Calculated properties

NaAsSe<sub>2</sub> (R-3m, #166)
functional: r2SCAN
C33: 68.92 GPa
C44: 27.21 GPa
polycrystalline Poisson's ratio ν (Hill average): 0.232
polycrystalline longitudinal elastic wave velocity v<sub>l</sub>: 4.293 km/s
polycrystalline transverse sound velocity: 2.536 km/s
Debye temperature from elastic constants: 293.9 K

ordered In<sub>0.5</sub>Ga<sub>0.5</sub>P (P-4m2, #115), using the InGaAs<sub>2</sub> cell parameters
functional: LDA
C33: 85.15 GPa
C44: 47.17 GPa
polycrystalline Poisson's ratio ν (Hill average): 0.170
polycrystalline longitudinal elastic wave velocity v<sub>l</sub>: 4.837 km/s
polycrystalline transverse sound velocity: 3.051 km/s
Debye temperature from elastic constants: 343.1 K